Formula & Case & Functional & Remark & Static dielectric constant κ & experiment \\
\hline
wurtzite ZnO & +1% uniaxial deformation along [0001] & DFT-PBE & doubtful & 11 & unstrained ZnO (P63mc): static permittivity = 8.84 (compressional-mode transducer orientation) \\